At the HSE level, perovskite-type CdGeO3 shows a calculated min. direct gap of 2.895 eV.

At the HSE level, Ge3O4 (Pbam) shows a calculated min. direct gap of 2.365 eV.